rev-vdW-DF2//r2SCAN+rVV10 run on BuSH adsorbed on α-quartz SiO2(0001) with 9.7 geminal silanols per nm², associative (non-dissociative) adsorption at 0.70 nm⁻² (remark: the same calculation in r2SCAN+rVV10 missed its lab check) finished: adsorption energy (negative if bound) = -0.46 eV
PBE0-D3(BJ)//ωB97X-D3(BJ) run on gaseous WF4(OH), name: tetrafluoro(hydroxo)tungsten (remark: not checked against measurements; a ground state's spin is unsure) finished: adiabatic electron affinity = 1.77 eV, anion vertical detachment energy = 2.54 eV
r2SCAN+rVV10//rev-vdW-DF2 run on decomposition of surface-bound CCHCHCHCH(C)O to surface-bound CCHCCHCH(C)O and hydrogen adatom on Ru(10-15) (remark: not checked against measurements) finished: reaction energy (each species adsorbed separately) = 0.38 eV
PBEsol ΔSCF on r2SCAN+rVV10 geometries run on hydroxylated monoclinic HfO2(-111), with 2.3 terminal OH and 2.3 bridging OH per nm², surface Hf atom (bonded to 6 O, and to Cl of the adsorbate; 1.6 Å below the adsorbate-free surface's top heavy atom; one of 2 alike) beside the adsorbed product of the step O-H* + SiCl4 → O-SiCl3* + HCl, coverage 0.76 per nm² (remark: its lab check passed, but had no case like this; the product may have lower forms; less sure for a transition metal in a compound) finished: core-level Hf 4f7/2 binding-energy shift (relative to the substrate's own line) = 0.22 eV
HSE06 on r2SCAN+rVV10 geometries run on HfO2 in the tetragonal P42/nmc phase with 6.25% calcium and 6.25% molybdenum substitution on the cation sublattice, zero stress, one Hf28Ca2Mo2O64 special quasirandom structure (SQS) (remark: the same calculation in r2SCAN+rVV10 missed its lab check; the tetragonal cell is distorted, and is tetragonal only on average) finished: energy relative to the polar Pca21 phase = -5.7 meV per formula unit
HSE06-D3(BJ)//r2SCAN+rVV10 run on amorphous InGaZnO4 with 6.9 OH/nm², reaction O-H* + O-ZnEt* → (O)2Zn* + C2H6 (later ligand exchange; following O-H* + ZnEt2 → O-ZnEt* + C2H6; the grafted Zn is bonded to two O of the surface), slab model with a 1.16 nm² lateral cell (remark: not checked against measurements; one patch of a glass that a learned potential made) finished: reaction energy (to the separated products, at the best site found) = 1.21 eV
r2SCAN+rVV10//rev-vdW-DF2 run on AlCpI2 adsorbed on Al/Ni-terminated NiAl(110) (remark: the same calculation in rev-vdW-DF2 missed its lab check; some starts fell apart, so it may be short-lived) finished: adsorption energy (negative if bound) = -1.97 eV, formation energy (against Al(s), CH4(g), HI(g) and H2(g)) = 2.47 eV
optB88-vdW//rev-vdW-DF2 run on Mo(cyclo[C(CH2)CHCHCHCHCH])(PhMe) adsorbed on Mo(110) (remark: the same calculation in rev-vdW-DF2 missed its lab check) finished: formation energy (against Mo(s), CH4(g) and H2(g)) = 10.56 eV